DFT results

r2SCAN+SOC gives Y₂Ag in I4/mcm, tetragonal a formation energy of -0.2 eV/atom.
PET-MAD-S 1.6 (machine-learned potential) gives HfTaV in Imma a formation energy of 0.0 eV/atom.
revTPSS gives Ga3Al2PSb4 in R3m (remark: doubtful: it includes the strain energy of another functional's geometry) a formation energy of -0.1 eV/atom.
r2SCAN meta-GGA predicts that Hf₂Nb₂CN₂ in Imm2, orthorhombic has a formation energy of -1.2 eV/atom.
rev-vdW-DF2 predicts that ScPd₂Sb in I4/mmm, tetragonal (remark: doubtful: it includes the strain energy of another functional's geometry) has a formation energy of -0.8 eV/atom.
DFT (PBEsol) predicts that ordered Sc₀.₅In₀.₂₅Ga₀.₂₅N in C2/m, monoclinic has a formation energy of -1.0 eV/atom.
DFT (PBEsol) gives Mg₆SeO₅ in P31m, trigonal a formation energy of -2.4 eV/atom.
r2SCAN+rVV10 predicts that B₄NP₂As in Pm, monoclinic has a formation energy of -0.2 eV/atom.
MACE-MPA-0 (machine-learned potential) gives InBiS₂ in C2/m, monoclinic a formation energy of -0.4 eV/atom.
AM05 gives BaAuGaGe₂ in I4̄m2, tetragonal (remark: doubtful: it includes the strain energy of another functional's geometry) a formation energy of -0.5 eV/atom.
LAK predicts that ordered PtSn₀.₇₅Si₀.₂₅S in P1, triclinic (remark: doubtful: it includes the strain energy of another functional's geometry) has a formation energy of -0.6 eV/atom.
PET-OMat-S (machine-learned potential) predicts that CuHg₂GaTeSe₂S in P1, triclinic has a formation energy of -0.3 eV/atom.
r2SCAN meta-GGA predicts that Au₄Pd₃ in I4/mmm, tetragonal has a formation energy of -0.1 eV/atom.
PBEsol+D3(BJ) gives KNaLiSb in R3m, rhombohedral (remark: doubtful: it includes the strain energy of another functional's geometry) a formation energy of -0.4 eV/atom.
RPA@r2SCAN gives LiCa2NS in P4/mmm a formation energy of -1.4 eV/atom.
r2SCAN meta-GGA predicts that YSc₄ in I4/mmm, tetragonal has a formation energy of 0.1 eV/atom.